* gaseous TiOF, name: fluorooxotitanium: ωB97M-V//ωB97X-D3(BJ) (remark: not checked against measurements; a ground state's spin is unsure) adiabatic electron affinity (EA_a) 1.31 eV, vertical detachment energy (VDE) of the anion 1.37 eV
* amorphous InGaZnO4 of low density (5.24 g/cm³), O atom (bonded to 2 Ga and 1 Zn; 2.75 Å from the defect) at an O vacancy holding two H (charge +2; as one H on metal and a hydroxyl; the missing O was bonded to 2 Ga and 1 Zn; nearest metals Ga at 1.8 Å, Zn at 2.0 Å, Ga at 2.7 Å, Zn at 3.1 Å and Zn at 3.6 Å): HSE06 on r2SCAN geometries (remark: such values missed their lab check; a learned potential made the glass) ¹⁷O quadrupole coupling constant (C_Q) -5.26 MHz
* amorphous In₂O₃, O atom (bonded to 4 In; 2.81 Å from the defect) at an O vacancy holding one H (charge +1; as H on metal; the missing O was bonded to 4 In; nearest metals In at 2.2 Å, In at 2.2 Å, In at 2.4 Å, In at 2.6 Å and In at 3.6 Å): LAK on r2SCAN geometries (remark: such values missed their lab check; a learned potential made the glass; includes a lasting rearrangement of the glass) ¹⁷O quadrupole coupling constant (C_Q) -1.78 MHz
* Sr-substituted m-phase ZrO₂ (P21/c) with a Sr cation fraction of 6.25% and a compensating O-vacancy fraction of 3.12%, film constrained in plane to the (001) net of the polar phase, biaxially strained by +2%, own lowest-energy orientation, alloy modeled by one Zr₃₀Sr₂O₆₂ SQS: r2SCAN+rVV10 (remark: the monoclinic phase is strongly distorted) average Born effective charge of Sr 2.66 e, average Born effective charge of Zr 5.24 e, average Born effective charge of O -2.62 e
* gas-phase dissociation IrMe3⁻ → IrMe2⁻ + CH3: ωB97M-V//ωB97X-D3(BJ) (remark: not checked against measurements; a ground state's spin is unsure) E_diss at 0 K 2.33 eV
* OH-terminated amorphous TiO₂ (4.1 OH nm⁻²), butanethiol adsorbed, 1.46 nm² supercell: r2SCAN+rVV10 (remark: one patch of a glass that a learned potential made) difference in cell dipole moment, after minus before adsorption (positive if its positive end points outward) 0.23 e Å, zero-point energy (ZPE) contribution to the adsorption energy 0.05 eV, entropy change upon adsorption within the harmonic approximation, T = 250 °C, p = 1 bar -180 J/(mol K)
* bare Cu(111) versus amorphous SiO2 with 4.1 OH per nm², initial uptake of Hf(NO3)4 after the inhibitor aniline (100 Pa; a full layer wherever it stays), precursor at 10 Pa: transition-state theory on r2SCAN+rVV10 (no better than guessing on published processes) (remark: this method missed its lab check on sticking probabilities; first steps on ideal surfaces, not a film's selectivity; one patch of a glass that a learned potential made; the slab has a lower form; this approach missed its lab check on selectivity; uptake on Cu(111) is rough) base-10 logarithm of the uptake rate on Cu(111) relative to SiO₂ at 350 °C 3.2
* elemental ruthenium (space group P6₃/mmc, no. 194), unsupported (0001) film with a thickness of 1.71 nm, made, 8 atomic planes, ordered array of 7.9 O adatoms per nm² on the upper surface, at 300 K, current flow in the [11-20] direction: r²SCAN (remark: not checked against measurements) G_ball/W 26.6 G₀/nm, specific ballistic conductance Gb/A 1.21 ×10¹⁵ S/m², ballistic conductance per area normalized to the bulk value 0.830, bulk-normalized conductivity (CRTA, same τ as bulk) 0.581, ballistic conductance ratio G/G_clean (same crystallographic direction) 0.800
* zinc monoxide, point defect Ru(Zn), charge +3, spin 1/2, about Cs symmetry, nucleus: Zn with 3 O at 1.89 to 1.96 Å, 3.12 Å from the atom with the most spin: HSE06 CQ(⁶⁷Zn) 54.3 MHz, asymmetry parameter η 0.22, ∫(ρ↑ − ρ↓) dV over the atom's Voronoi cell 0.008 electrons, s-projected spin magnetization within the atom's PAW sphere 0.002 electrons, p-orbital spin population in the atom's PAW sphere 0.003 electrons, d-orbital spin population in the atom's PAW sphere 0.003 electrons
* free-standing Hf₀.₅Zr₀.₅O₂ slab (parent phase: polar orthorhombic Pca21, orientation: (001), cation layers: 6), polar axis c, Hf and Zr in alternate planes, with 1 × (O replaced by N on the positive face and O replaced by F on the negative face) per 26 Å² cell: HSE06 on r2SCAN+rVV10 geometries (remark: not checked against measurements; the k-mesh can miss a band edge) IP of the P+ surface 8.02 eV, E_vac − E_VBM at the negative polar surface 7.46 eV, E_vac − E_CBM at the positive polar face 3.56 eV, EA of the negatively polarized surface 3.00 eV, calculated electronic band gap (counting any surface states) 4.47 eV
* dipolar dissociation (DD) channel e⁻ + PH₂(OH) → [OH]⁻ + [PH₂]⁺ + e⁻ (gas phase): CCSD(T)//ωB97X-D3(BJ) (remark: not checked against measurements) thermochemical threshold at 0 K 11.76 eV
* amorphous InGaZnO_x (In/Ga/Zn molar ratio 1/3/2), O atom (bonded to 1 In and 2 Ga; to 3 Ga without the defect; 2.89 Å from the defect) at an O vacancy holding one H (charge -1; as H on metal; the missing O was bonded to 1 In and 2 Ga; nearest metals Ga at 1.8 Å, Ga at 2.0 Å, Ga at 2.8 Å, In at 3.0 Å and Zn at 3.3 Å): r²SCAN (remark: not checked against measurements; a learned potential made the glass; metals trap two of the electrons, and in HSE06 such forms are almost never as stable as charge +1; includes a lasting rearrangement of the glass; without the cell's charged background, about 0.2 eV higher per unit of positive charge; with the core hole its sign may differ) O 1s binding energy shift in the initial-state approximation, relative to the O mean in the pristine film 0.33 eV, O 1s binding energy shift without final-state effects, relative to the same atom in the absence of the defect -0.41 eV